Task: estimate the ωB97M-V//ωB97X-D3(BJ) result for the product complex of the gas-phase ligand exchange Ta(CH3)3Cl2 + AlH3 → TaH(CH3)3Cl + AlH2Cl (singlet) (remark: not checked against measurements).
Answer: ΔH_298 with respect to the isolated reactants -109.2 kJ mol⁻¹

Task: estimate the LAK on r2SCAN geometries result for an O atom (bonded to 1 In, 1 Ga and 2 Zn at 1.90 to 2.19 Å) in amorphous InGaZnO4 (defect-free, quenched sample 1) (remark: such values missed their lab check; a learned potential made the glass).
Answer: C_Q(¹⁷O) 2.25 MHz

Q: What does optB88-vdW//rev-vdW-DF2 give for cyclopentadienyl adsorbates on the Ni/Si-terminated NiSi(111) surface (lateral cell area: 1.54 nm²) (remark: not checked against measurements; a forced packing, past saturation)?
A: The integral formation energy per adsorbate at 4.5 nm⁻², CH4(g)/H2(g) references is 5.35 eV and the integral formation energy per adsorbate at 5.2 nm⁻², CH4(g)/H2(g) references is 5.71 eV.

Q: What does DFT (LDA) give for wurtzite GaN with Sc on 33.3% of the cation sites, with the dopants filling whole columns along c (stress-free, Ga32Sc16N48 cell, uniform polarization reversal through the layered hexagonal structure) (remark: not checked against measurements)?
A: The polarization switching barrier is 192.3 meV per formula unit and the energy difference between the reversed and initial states at fixed dopant positions is -0.1 meV per formula unit.

Q: What does hybrid DFT (HSE06) give for Mo_Y in trigonal YOF?
A: The closest molybdenum–oxygen distance, charge state +3 is 1.77 Å, the displacement of Mo from the lattice site in charge state +3 is 0.27 Å, the closest molybdenum–oxygen distance, charge state +2 is 1.81 Å, the displacement of Mo from the lattice site in charge state +2 is 0.24 Å, the closest molybdenum–oxygen distance, charge state +1 is 1.94 Å and the displacement of Mo from the lattice site in charge state +1 is 0.20 Å.

Task: estimate the harmonic transition-state theory on RPBE//rev-vdW-DF2 result for the formation of cyclo[C(CH3)(SiCl2)CHCHCHCH]* and Cl* from cyclo[C(CH3)(SiCl3)CHCHCHCH]* on the Si termination of PtSi(011) (lattice constants b < a < c).
Answer: log10 of the rate constant of the forward reaction in s⁻¹ at 200 °C 3.1, log10 of the rate constant of the forward reaction in s⁻¹ at 300 °C 5.0, log10 of the rate constant of the forward reaction in s⁻¹ at 400 °C 6.3, log10(k_rev/s⁻¹) at 300 °C, per site at unit coverages -3.9 and reactive sticking coefficient at 300 °C (log10) -11.6

Q: What does r2SCAN+rVV10//rev-vdW-DF2 give for AlHF2* → AlHF* + F* on Ru(0001) (remark: the same calculation in rev-vdW-DF2 missed its lab check)?
A: The reaction barrier measured from the adsorbed reactant is 1.00 eV and the ETS relative to the gas-phase reactant is -1.87 eV.

Q: What does ωB97M-V/SMD//B3LYP-D4 give for the aqueous cleavage of the Si-N bond of Si(NH2)2(OH)-NHSiH3 (a cluster model of silicon nitride) by HF with H3O⁺ (3 further explicit waters, etchant at 1 mol/L, its parts already together, associative path) (remark: this method missed its lab check; probably overstates the barrier, as another protonated group would leave first; ωB97M-V's Si-N barriers are far below those from measured etch rates)?
A: The gas-phase electronic energy term in the Gibbs free energy barrier ΔG‡ at 25 °C is 43.9 kJ mol⁻¹, the contribution of implicit solvation to the free energy of activation at 25 °C is -5.0 kJ mol⁻¹, the contribution of the zero-point energy change to the free energy of activation at 25 °C is -10.2 kJ mol⁻¹, the thermal enthalpy contribution to the Gibbs free energy of activation at 25 °C is -4.4 kJ mol⁻¹ and the −TΔS‡ at 25 °C is 9.3 kJ mol⁻¹.

Task: estimate the PBE0-D3(BJ)/SMD//B3LYP-D4 result for the nucleophilic cleavage by F⁻ of the Si–N bond in the Si(NH2)3-NHSiF3 cluster model of Si3N4 in aqueous media (extra explicit waters: 3, etchant: 1 M, mechanism: associative) (remark: this method missed its lab check; ωB97M-V's Si-N barriers are far below those from measured etch rates).
Answer: maximum Gibbs energy rise from the reactants or any minimum to a later transition state at 25 °C 76.8 kJ mol⁻¹ and lg(k/s⁻¹) per bond from Eyring theory at 25 °C and c(etchant) = 1 mol/L -0.7

Task: estimate the hybrid DFT (HSE06) result for Sr_Zn in wurtzite ZnO.
Answer: only stable charge state 0.00 e

Task: estimate the RPBE result for a Ga DB (As_2O back-bonded) near Al2O3/In0.5Ga0.5As(001) with cation termination (0.5 Å into the In0.5Ga0.5As from interface 1, the upper cation-terminated (001) face of In0.5Ga0.5As against Al2O3, total charge 0, reaction: Ga• + H2 → Ga-H + H) (remark: one path at one site in one model; the released atom ends up bonded, not free; not checked against measurements).
Answer: relative energy of the initial state (zero: separated neutral dangling bond and H2 gas molecule) 0.22 eV, transition-state energy, ETS, with the bare neutral dangling bond and H2 in the gas phase as the energy zero 1.14 eV and ΔE_rxn (separated reactants → separated products) 1.76 eV

Task: estimate the ωB97M-V//ωB97X-D3(BJ) result for anion dissociation (ReF2⁻ → ReF + F⁻, gas phase) (remark: not checked against measurements; a ground state's spin is unsure).
Answer: dissociation energy (T = 0 K) 3.88 eV